{"formula": "(20-25)-oriented B₄C₃V₃W₂ surface", "sg": "P-6m2, hexagonal", "xc": "r²SCAN", "surface energy [J/m²]": 3.18}
{"formula": "CuSTeY", "sg": "P2₁/c, monoclinic", "xc": "r²SCAN+rVV10", "magnetic moment [μB per atom]": 0.00}
{"formula": "Sr2N2S", "sg": "P42/mmc", "xc": "r²SCAN", "remark": "not an altermagnet", "spin polarisation of a current along its best direction [%]": 0.00, "largest altermagnetic splitting [eV]": 0.00, "mean altermagnetic splitting [eV]": 0.000}
{"formula": "GeO₅Ti₂", "sg": "Pnma, orthorhombic", "xc": "r²SCAN+U", "density [g/cm³]": 4.47, "energy above competing phases [meV/atom]": 132}
{"formula": "LiNaNbO₆Ru", "sg": "Pc, monoclinic", "xc": "HSE", "calculated band gap [eV]": 1.64}
{"formula": "CuLi₃Mn₄P₄", "sg": "Pccm, orthorhombic", "xc": "HSE", "calculated band gap [eV]": 1.12}
{"formula": "NSc₂Ta₂", "sg": "C2/m, monoclinic", "xc": "r²SCAN", "largest atomic moment [μB]": 0.65, "magnetisation [T]": 0.00, "size of the spin polarisation at Fermi level [%]": 0.00, "lead of parallel spins over the best other order [meV per magnetic atom]": -11}
{"formula": "N₃TaZr₂", "sg": "P6₃/mmc, hexagonal", "xc": "r²SCAN", "bulk modulus [GPa]": 291}